compound	space group	system	method	remark	result
Al2PAs	P3m1	+3.6% shear strain between [1-100] and [0001]	GFN1-xTB (tight binding)	-	strain energy per atom 2.290 meV/atom; shear stress σ$_s$ 0.943 GPa
SnGe2Se3	Cm	+1.6% biaxial strain in the (001) plane	SevenNet-0 (machine-learned potential)	-	strain energy per atom 0.994 meV/atom; mean in-plane stress σ$_∥$ (positive = tensile) 0.432 GPa
Mo2SeTe3	P-6m2	-3% biaxial strain in the (0001) plane	rev-vdW-DF2	doubtful	strain energy per atom 24.14 meV/atom
zinc sulfide	P3m1	biaxial ε$_∥$ = -1%, (0001) plane	DFT (PBEsol)	-	strain energy per atom 2.153 meV/atom; mean in-plane stress σ$_∥$ (positive = tensile) -1.650 GPa
ordered Ti$_{0.5}$Hf$_{0.5}$O$_2$	Cmmm	biaxial ε$_∥$ = -1.6%, (001) plane	SevenNet-l3i5 (machine-learned potential)	-	strain energy per atom 6.477 meV/atom; mean in-plane stress σ$_∥$ (positive = tensile) -5.637 GPa
ordered GaAs$_{0.5}$Sb$_{0.5}$	P3m1	(0001) plane strained biaxially by +3%, remaining dimensions unchanged	PET-OMAD-S (machine-learned potential)	-	strain energy per atom 17.69 meV/atom; mean in-plane stress σ$_∥$ (positive = tensile) 3.484 GPa
L21 VFe$_2$Al	-	biaxial ε$_∥$ = +2%, (110) plane	WC	-	strain energy per atom 12.34 meV/atom; mean in-plane stress σ$_∥$ (positive = tensile) 8.564 GPa
GeSi2C2Sn	P3m1	+2.25% biaxial strain in the (0001) plane	PET-OMat-S (machine-learned potential)	-	strain energy per atom 10.62 meV/atom; mean in-plane stress σ$_∥$ (positive = tensile) 4.662 GPa
Al2NP	P3m1	+6.75% shear strain between [0001] and [1-100]	DFT-LDA	-	strain energy per atom 9.722 meV/atom; shear stress σ$_s$ 3.041 GPa
ordered Mg$_{0.5}$Cd$_{0.25}$Zn$_{0.25}$O	Pm	(001) plane strained biaxially by +1.6%, remaining dimensions unchanged	DFT (r2SCAN)	-	strain energy per atom 5.260 meV/atom; mean in-plane stress σ$_∥$ (positive = tensile) 3.983 GPa
RbCuAlN$_2$	P$\bar{4}$m2	biaxial ε$_∥$ = +1%, (001) plane	MACE-MPA-0 (machine-learned potential)	-	strain energy per atom 1.116 meV/atom; mean in-plane stress σ$_∥$ (positive = tensile) 1.036 GPa
ordered Hf$_{0.375}$Zr$_{0.375}$Ti$_{0.25}$O$_2$	C2	biaxial ε$_∥$ = -1%, (010) plane	DFT (PBE)	-	strain energy per atom 2.657 meV/atom; mean in-plane stress σ$_∥$ (positive = tensile) -3.589 GPa
GeBi$_2$Te$_4$	R3m	biaxial ε$_∥$ = +1.5%, (0001) plane	optB88-vdW	-	strain energy per atom 2.856 meV/atom; mean in-plane stress σ$_∥$ (positive = tensile) 0.864 GPa
CoNi2Cu	C2/m	+2% biaxial strain in the (001) plane	EAM (force field)	-	strain energy per atom 6.346 meV/atom; mean in-plane stress σ$_∥$ (positive = tensile) 4.293 GPa
Sc$_3$InGa$_2$N$_6$	Cm	biaxial ε$_∥$ = +0.75%, (001) plane	MACE-MPA-0 (machine-learned potential)	-	strain energy per atom 1.046 meV/atom; mean in-plane stress σ$_∥$ (positive = tensile) 1.986 GPa
bismuth antimonide	P2/c	biaxial ε$_∥$ = +1%, (001) plane	DFT (PBEsol)	-	strain energy per atom 2.254 meV/atom; mean in-plane stress σ$_∥$ (positive = tensile) 1.085 GPa
Co$_3$Ni$_4$Cu$_3$	P3m1	biaxial ε$_∥$ = -3%, (0001) plane	PET-OMat-S (machine-learned potential)	-	strain energy per atom 26.31 meV/atom; mean in-plane stress σ$_∥$ (positive = tensile) -13.50 GPa
Cd$_5$HgSe$_6$	Cm	ε_[100] = +1.2%, uniaxial	DFT (PBEsol)	-	strain energy per atom 0.485 meV/atom; uniaxial stress (+ tensile, − compressive) 0.515 GPa
ordered Hf$_{0.5}$Zr$_{0.5}$O$_2$	Pc	biaxial ε$_∥$ = -4.5%, (001) plane	DFT (PBEsol)	-	strain energy per atom 72.56 meV/atom; mean in-plane stress σ$_∥$ (positive = tensile) -24.03 GPa
zinc-blende aluminum phosphide	F$\bar{4}$3m	biaxial ε$_∥$ = +0.8%, (111) plane	MACE-MPA-0 (machine-learned potential)	-	strain energy per atom 1.653 meV/atom; mean in-plane stress σ$_∥$ (positive = tensile) 1.584 GPa
MgTi$_2$P$_2$O$_{10}$	P2$_1$/c	shear strain of +1.5% between the [010] and [100] directions	PET-OMat-S+D3(BJ) (machine-learned potential)	-	strain energy per atom 0.588 meV/atom; shear stress σ$_s$ 1.070 GPa
ZrNb$_5$	P2/m	ε_[010] = +0.75%, uniaxial	ADP (force field)	-	strain energy per atom 0.334 meV/atom; uniaxial stress (+ tensile, − compressive) 0.790 GPa
ScCu2GaO4	P-3m1	-3% biaxial strain in the (0001) plane	DFT (r2SCAN)	-	strain energy per atom 18.52 meV/atom; mean in-plane stress σ$_∥$ (positive = tensile) -8.801 GPa
ordered In$_{0.875}$Ga$_{0.125}$	Cmmm	ε_[100] = +1.5%, uniaxial	DFT (PBE)	doubtful	strain energy per atom 0.413 meV/atom